DFT results

[DFT (LDA)] PdAu3Cu3Sn5 in No. 8, neutral gold antisite on the tin site (site 2 of 5), 36 atoms per supercell: electronic DOS in a window of about ±0.4 eV centered on the Fermi energy = 0.399 states/eV per atom
[r2SCAN+D3(BJ)] Ca4PtBiO in No. 107, neutral bismuth vacancy, 35 atoms per supercell: electronic DOS in a window of about ±0.4 eV centered on the Fermi energy = 0.344 states/eV per atom